Computed values

Compound  Symmetry  System  Theory  Remark  Result
an O vacancy with 2 N in place of 2 O beside it near the interface of amorphous SiO2 on amorphous InGaZnO4 (model 2)  -  1.3 Å into the amorphous InGaZnO4 from interface 2  DFT (r2SCAN)  one site in one model; a metastable level in HSE06; the glass itself may hold the carrier; a nearby site is lower; a lower state of another sort isn't counted; the defect moves or rebonds away from this site; includes a wider rearrangement of the stack; an unsure charge correction; the same calculation in HSE06 missed its lab check  thermodynamic charge-state transition energy (+3/+2) measured from the valence band top of amorphous InGaZnO₄ 0.20 eV
the reaction SiHOC(CF3)(CHC(CF3)(O))* → hfac* + SiH* on Rh(111)  -  hfac: hexafluoroacetylacetonate  harmonic transition-state theory on rev-vdW-DF2  this method missed its lab check on barriers  base-10 logarithm of the forward reaction rate constant in s⁻¹ at 200 °C 6.6; base-10 logarithm of the forward reaction rate constant in s⁻¹ at 300 °C 7.7; base-10 logarithm of the forward reaction rate constant in s⁻¹ at 400 °C 8.5; common logarithm of the rate constant of the back reaction in s⁻¹ per site, at 300 °C and unit coverages 9.6
initially clean m-ZrO₂(1̄11) after O → 2 Cl exchange at 1.5 O sites per nm²  -  1.33 nm² cell  r2SCAN+rVV10  -  pre-modification mean Bader charge of surface Zr that becomes bonded to 1 added Cl 2.65 e; average Bader charge on surface Zr atoms with 1 added Cl, after surface modification 2.64 e; dbb(Zr–O), mean over intact back bonds, before modification, surface Zr bonded to 1 added Cl 2.168 Å; average backbond length to O after the modification for surface Zr bound to 1 of the added Cl (intact backbonds only) 2.158 Å
Nb/N co-substituted polar orthorhombic ZrO₂, Nb at 3.12% of the cation sublattice and N at 1.56% of the anion sublattice  -  stress-free, one quasi-random Zr31NbO63N cell  DFT (LDA)  not checked against measurements  mean optical dielectric constant 5.62
w-AlN:La with La at 16.7% of cation sites  -  (0001) film at +2% biaxial strain, one quasi-random Al40La8N48 cell  DFT (PBEsol)  not checked against measurements  a-axis lattice constant 3.316 Å; lattice parameter c 5.109 Å
otherwise H-covered GaN(0001)-2×2 with N adatoms  -  reaction CH3* + H* → CH4(g) (recombinative desorption) at an adatom and the nearest rest atom (N-CH3 and Ga-H), 1.05 nm² cell  r2SCAN+rVV10  its electronic state is in doubt  ZPE correction to the barrier -0.25 eV
β-Si₃N₄(0001) with a NH₂ coverage of 6.0 nm⁻² and a NH coverage of 6.0 nm⁻²  -  etch step (*N)2SiF2 + HCl(g) → (*N)SiClF2 + *NH (HCl breaking the Si-N back bond; once the site has reacted with 1 HF; the site also has a dative bond to *NH2), 1.50 nm² cell  r2SCAN+rVV10  -  Si-Cl separation at the saddle point (bond formed in the reaction) 2.61 Å; N-H separation at the saddle point (bond formed in the reaction) 1.72 Å; chlorine-hydrogen distance in the transition-state geometry, for the bond that breaks 1.40 Å; silicon-nitrogen distance in the transition-state geometry, for the bond that breaks 1.97 Å; lower limit of the imaginary vibrational frequency at the transition state 282 cm-1
W (110), bare  -  reaction Hf(NEtMe)4 → C12H31HfN4* + H* (by C-H scission; Hf(NEtMe)4 = tetrakis(ethylmethylamido)hafnium) at a full inhibitor layer of 3-hexyne (bound by hexyne → C6H9* + ½ H2; 3.4 per nm²), less one molecule per cell,, 1.48 nm² cell  r2SCAN+rVV10  not checked against measurements  TS energy relative to separated reactants -0.28 eV; activation energy Ea referenced to the adsorbed state 0.72 eV; ΔETS, inhibited minus uninhibited surface, each at its best site 3.13 eV; ΔE_rxn (separated reactants → adsorbed products) -1.55 eV
amorphous form of In₂O₃  -  O atom (bonded to 4 In; 3.07 Å from the defect) at interstitial H (charge -1; as H on metal; nearest metals In at 1.8 Å, In at 2.0 Å, In at 2.8 Å, In at 3.2 Å and In at 3.3 Å)  LAK on r2SCAN geometries  such values missed their lab check; a learned potential made the glass; usually not the lowest form at this charge  NQCC C_Q for ¹⁷O 2.97 MHz
dissociative electron attachment to gas-phase SbH₃ yielding SbH₂⁻ + H  -  -  r2SCAN-D4//ωB97X-D3(BJ)  not checked against measurements  thermodynamic threshold energy at 0 K 1.45 eV
one Sb atom on free-standing monolayer 1T-PtS2 with two S vacancies, one in each face and as close as they can be  -  -  HSE06+rVV10 on r2SCAN+rVV10 geometries  not checked against measurements; the empty opening is metastable; leaving the opening costs more  trans-sheet penetration energy barrier measured from the as-landed position 1.73 eV
wurtzite AlN  P63mc  C on Al's site, charge -1, C relaxed off the site, no free-carrier scattering, 1e20 defects/cm³, averaged over directions  r2SCAN + T-matrix and Boltzmann transport  this method missed its lab check on dopants that give free carriers; the defect's scattering is probably a little low  κ_lat(200 K) 291 W/m-K; κ_lat(400 K) 135 W/m-K; κ_lat(600 K) 92.1 W/m-K
amorphous oxide with a metal composition of In:Ga:Zn = 5:1:3  -  O atom (bonded to 4 In; 2.47 Å from the defect) at interstitial H (charge -1; as H on metal; nearest metals In at 1.8 Å, In at 2.1 Å, Zn at 2.3 Å, In at 3.2 Å and In at 3.3 Å)  DFT (r2SCAN)  such values missed their lab check; a learned potential made the glass; usually not the lowest form at this charge; includes a lasting rearrangement of the glass  NQCC C_Q for ¹⁷O 3.55 MHz; ηQ 0.74
transition state 2 of the Si(OSiH₃)₂Cl-OSiH₃ + HF₂⁻ reaction in aqueous solution (Si–O scission, cluster model of SiO₂)  -  3 further explicit waters, etchant at 1 mol/L, associative path; at this point: H transfer  ωB97M-V/SMD//B3LYP-D4  -  Wiberg bond order (WBO) of the silicon–oxygen bond to the leaving group 0.46; IAO atomic charge at the Si centre 1.81 e; q_IAO(leaving O) -0.90 e
a-SiCN:H (39 at.% H, Si₃₆N₂₂C₂₈H₅₄)  -  one CH4 molecule, at one cell's bottleneck, centred 2.11 Å from the nearest atom of the undisturbed glass, closest contact H to H 1.95 Å, at the transition state  r2SCAN+rVV10  the glass is a bond-switching model  7th highest harmonic frequency from the guest-only partial Hessian 1330 cm-1; 8th highest harmonic frequency from the guest-only partial Hessian 1310 cm-1; 9th highest harmonic frequency from the guest-only partial Hessian 1300 cm-1; 10th highest harmonic frequency from the guest-only partial Hessian 330 cm-1; 11th highest harmonic frequency from the guest-only partial Hessian 240 cm-1; 12th highest harmonic frequency from the guest-only partial Hessian 190 cm-1
second intermediate in the aqueous cleavage of the Ge-Ge bond of Ge(SiH3)2(OH)-GeH3 (a cluster model of SiGe) by water  -  3 further explicit waters, in pure water, associative path; at this point: with the bond broken and a new group on the center  B3LYP-D4/C-PCM  -  Ge(central)–Ge(leaving) bond length 4.170 Å